In2TeSe in R3m; PET-OMAD-S+D3(BJ) (machine-learned potential) (remark: without LO-TO splitting); highest zone-center phonon: 213 cm⁻¹
Hf3ZrO8 in C222; PET-OMat-S (machine-learned potential) (remark: without LO-TO splitting); highest zone-center phonon: 785 cm⁻¹
BaHfInSn2 in Cmmm; PET-OMAD-S (machine-learned potential) (remark: without LO-TO splitting); highest zone-center phonon: 161 cm⁻¹
PdNiSi2 in P4mm; PET-MAD-S 1.6 (machine-learned potential) (remark: without LO-TO splitting); highest zone-center phonon: 395 cm⁻¹